First-principles data

According to HSE, Nb replacing Sc ($\mathrm{Nb_{Sc}}$) (14-fold site) in Sc$_3$VRu$_4$ (space group P4/mmm) (1 of 12 replaced) (remark: doubtful) has a substitution energy E$_{sub}$ of -0.27 eV.
At the BEEF-vdW level, Ag replacing Rh ($\mathrm{Ag_{Rh}}$) (next to 8 Rh and 4 V) in VRh$_6$Ga (space group P4/mmm) (1 of 24 replaced) (remark: doubtful: it includes the strain energy of another functional's geometry) shows a substitution energy E$_{sub}$ of 1.35 eV.
At the r2SCAN+rVV10 level, In replacing Pd ($\mathrm{In_{Pd}}$) in TiPd (space group P4/mmm) (1 of 16 replaced) shows a substitution energy E$_{sub}$ of 0.78 eV.
At the vdW-DF2 level, Ni replacing Cu ($\mathrm{Ni_{Cu}}$) in Ba$_2$IrCuO$_6$ (space group Fm$\bar{3}$m) (1 of 4 replaced) (remark: doubtful: it includes the strain energy of another functional's geometry) shows a substitution energy E$_{sub}$ of -1.37 eV.
According to GGA-PBEsol, Al replacing Zn ($\mathrm{Al_{Zn}}$) (site 4 of 5) in Sr$_2$PtZn$_7$ (space group C222) (1 of 21 replaced) (remark: doubtful) has a substitution energy E$_{sub}$ of -0.01 eV.
According to WC, Pt replacing Pd ($\mathrm{Pt_{Pd}}$) in SrPdBi$_2$O$_6$ (space group R3) (1 of 4 replaced) (remark: doubtful: it includes the strain energy of another functional's geometry) has a substitution energy E$_{sub}$ of -0.39 eV.
At the r²SCAN level, B replacing O ($\mathrm{B_{O}}$) in Fe$_3$AuO (space group Cmcm) (1 of 6 replaced) shows a substitution energy E$_{sub}$ of 2.79 eV.
At the DFT-LDA level, Si replacing Ga ($\mathrm{Si_{Ga}}$) in ordered In$_{0.5}$Ga$_{0.25}$Al$_{0.25}$As (space group I$\bar{4}$2m) (1 of 5 replaced) (remark: doubtful: it includes the strain energy of another functional's geometry) shows a substitution energy E$_{sub}$ of 1.12 eV.
At the r2SCAN+rVV10 level, Ag replacing Au ($\mathrm{Ag_{Au}}$) (4-fold site) in BaAu$_3$Ge (space group C2/m) (1 of 18 replaced) shows a substitution energy E$_{sub}$ of 0.27 eV.
At the GGA-PBEsol level, P substituting for As (5-fold site) in HfZrGe2As2 (space group P4mm) (1 in 8) shows a substitution energy E$_{sub}$ of -0.14 eV.
At the SevenNet-0 (machine-learned potential) level, Ag replacing Au ($\mathrm{Ag_{Au}}$) in LaYAuZn (space group F$\bar{4}$3m) (1 of 8 replaced) shows a substitution energy E$_{sub}$ of 1.04 eV.
According to PET-OMat-S+D3(BJ) (machine-learned potential), Bi replacing Ge ($\mathrm{Bi_{Ge}}$) in CaGeP$_2$O$_8$ (space group C2/c) (1 of 4 replaced) has a substitution energy E$_{sub}$ of 2.89 eV.
According to r2SCAN+D3(BJ), Hg substituting for Zn (site 1 of 2) in Sr2Zn2As3 (space group C2/m) (1 in 12) has a substitution energy E$_{sub}$ of 0.74 eV.
At the r2SCAN+SOC level, Zn replacing As ($\mathrm{Zn_{As}}$) in Ba$_2$Au$_2$SnAs (space group P$\bar{6}$m2) (1 of 4 replaced) (remark: doubtful: it includes the strain energy of another functional's geometry) shows a substitution energy E$_{sub}$ of 1.36 eV.
At the HSE level, Ru replacing Fe ($\mathrm{Ru_{Fe}}$) (next to 8 Fe) in Fe$_2$Si (space group P$\bar{3}$m1) (1 of 24 replaced) (remark: doubtful: it includes the strain energy of another functional's geometry) shows a substitution energy E$_{sub}$ of 0.00 eV.
At the DFT-LDA level, Pd substituting for Au (7-fold site) in Au3Sn2Sb2 (space group C2/m) (1 in 12) (remark: doubtful: it includes the strain energy of another functional's geometry) shows a substitution energy E$_{sub}$ of -0.67 eV.